compound  symmetry  method  heat of formation [eV per atom]
In3S  R-3m  LAK  -0.3
SrPd2Au  R-3m  r²SCAN  -0.5